First-principles data

Compound	Symmetry	System	Functional	Remark	Result
clean (110) GaP	-	reaction H2Se(g) → SeH* + H* (dissociative adsorption; SeH goes to the Ga atom and H to the P atom) at two bonded surface atoms (bare Ga and bare P), periodic cell with a 1.25 nm² cross section	r2SCAN+rVV10	its k-points omit Γ, so the gap may be too wide	calculated gap of the thin slab with its surface states (before the step) 1.87 eV; calculated gap of the thin slab with its surface states (at the transition state) 1.93 eV; calculated gap of the thin slab with its surface states (with the products adsorbed) 1.71 eV
amorphous indium gallium zinc oxide with an atomic ratio of In:Ga:Zn = 2:1:3	-	O atom (neighbours Zn at 1.90 Å (which has 4 O), Ga at 1.92 Å (4 O), Zn at 1.96 Å (4 O), In at 2.27 Å (6 O); 2.8 Å from the defect) at an O vacancy (charge +2; the missing O was bonded to 2 In and 1 Zn; nearest metals Zn at 2.4 Å, Zn at 2.6 Å, In at 2.7 Å, In at 3.0 Å and In at 3.1 Å)	r2SCAN ΔSCF	not checked against measurements; a learned potential made the glass; without the cell's charged background, about 0.2 eV higher per unit of positive charge	core-level O 1s binding-energy shift (relative to its element's mean in the defect-free film) 0.74 eV
indium gallium oxide (amorphous, 1 In per 2 Ga)	-	O atom (bonded to 1 In and 3 Ga; 2.83 Å from the defect) at an O vacancy holding one H (charge +1; as H on metal; the missing O was bonded to 2 In and 1 Ga; nearest metals Ga at 1.9 Å, In at 2.7 Å, Ga at 3.0 Å, Ga at 3.2 Å and In at 3.2 Å)	r²SCAN	not checked against measurements; a learned potential made the glass; without the cell's charged background, about 0.2 eV higher per unit of positive charge; with the core hole its sign may differ	initial-state O 1s binding-energy shift (relative to its element's mean in the defect-free film) -0.05 eV; initial-state O 1s binding-energy shift (relative to the same atom without the defect) -0.04 eV
zircon-type ZrSiO4	-	(N_O + P_Si) complex, charge +1, Cs symmetry, atom: the defect's P, with 3 O and 1 N as neighbours	r²SCAN	-	on-site force constant (stiffest axis, with all other atoms held) 69.1 eV/Å²; on-site force constant (middle axis, with all other atoms held) 54.7 eV/Å²; on-site force constant (softest axis, with all other atoms held) 49.6 eV/Å²
Ti_Si at the coincidence interface of tetragonal WSi2(110) with 3C-SiC(111) terminated by Si	-	solute occupying an Si site 3.4 Å from the interface plane, one per 0.71 nm², surface cells matched 4:9, rotated by 0.2°, SiC strained -1.7% and -2.5%	r²SCAN	not checked against measurements; an idealized interface, with no sites tried inside the SiC	segregation energy from a substitutional site in bulk WSi2 (negative if bound) -0.15 eV
alpha-CaF2	-	zinc diffusing interstitially, path: the lowest for long-range travel, charge +2	PBEsol	a rival form or path lies close; not checked against measurements	lowest principal value of the saddle's elastic dipole less the ground state's orientation average (positive if it expands the crystal) 3.1 eV; middle principal value of the saddle's elastic dipole less the ground state's orientation average (positive if it expands the crystal) 7.9 eV; highest principal value of the saddle's elastic dipole less the ground state's orientation average (positive if it expands the crystal) 8.4 eV
added bromine atom in amorphous Ta36Si14N50	-	in one cell, at the most stable site, with nearby atoms Ta 2.60, Ta 2.65, Ta 2.75, N 2.82, Ta 2.91, N 2.92, N 2.93, N 2.99 Å away	r²SCAN	a most stable site has a host atom moved to another place, and a lower one may have been missed; a learned potential made the glass	vibrational frequency of Br in the fixed host (lowest of three modes) 150 cm⁻¹; vibrational frequency of Br in the fixed host (middle of three modes) 163 cm⁻¹; vibrational frequency of Br in the fixed host (highest of three modes) 223 cm⁻¹
transition state for the gas-phase addition reaction WO2Cl2 + GeH4 → W(GeH3O)(OH)Cl2	-	reaction path with 2S+1 = 1	ωB97X-D3(BJ)	-	magnitude of the imaginary frequency 643 cm-1; W-Ge distance (additional bond between the two reactants) 3.48 Å; W-Ge Mayer bond order (additional bond between the two reactants) 0.28; total Hirshfeld charge on the first reactant's atoms -0.11 e
Si(110) with one H on each top Si atom	-	etch step (*Si)(*SiH)SiBr2 + Br(g) → (*SiH)SiBr3 + *Si• (Br• breaking the Si-Si back bond; once the site has reacted with 1 HBr), lateral cell area of 1.25 nm²	r2SCAN+rVV10	-	length of the new Si-Br bond in the product 2.23 Å
C	Fd-3m	(As_C + H_i) complex, total magnetic moment 1 μB for q = +1 and 0 μB for q = 0, metastable configuration at q = +1	HSE06	the pair isn't bound at some charges; such values missed their lab check	emission width at 0 K (electron capture at charge +1) 0.41 eV; emission width at 0 K (hole capture at charge 0) 0.36 eV
Al7BN8	Cm	Ni_B, ordered phase of the alloy, optimal growth conditions for incorporation, chemical potentials of 0 eV (Ni) and -1.72 eV (B) relative to their elemental references	r2SCAN with HSE06 band edges	the host itself is unstable; the chemical potentials are unsure; not converged with the cell's size; the defect may not keep this charge in a larger cell; not checked against measurements	formation energy with Fermi level at valence band top (charge +2) 0.40 eV
Pca2₁ HfO2 with Al on 6.25% and Mo on 3.12% of the cation sites	-	zero external stress, one Hf29Al2MoO64 SQS supercell, one domain, index 1 for the long axis and 3 for the polar axis, pointing along P relative to fluorite	r²SCAN	not checked against measurements	piezoelectric constant d33,f of a clamped film (along c) -7.49 pm/V